Calculated properties

According to r2SCAN+rVV10, amorphous 35.7Ta2O5–57.1TiO2–7.1Bi2O3 (mol%) (remark: a learned potential made the glass) has an electronic dielectric constant εel of 4.84 and a static dielectric constant κ of 24.5. At the r2SCAN with HSE06's shift level, amorphous 52B2O3–48Al2O3 (mol%) (remark: a learned potential made the glass) shows a calculated band gap energy by the Tauc method of 6.682 eV and a refractive index (633 nm) of 1.571. According to r2SCAN with HSE06's shift, amorphous 32.6Al2O3–22.5B2O3–45SiO2 (mol%) (remark: a learned potential made the glass) has a calculated band gap energy by the Tauc method of 6.662 eV and a refractive index (633 nm) of 1.548. At the DFT-HSE06 level, electrons trapped by the film itself in amorphous Al42.86O42.86N14.29 (remark: this method failed its lab check in oxides; a learned potential made the glass) shows a σ[ε(-1/-2)] over sites, level referenced to the VBM of 0.36 eV.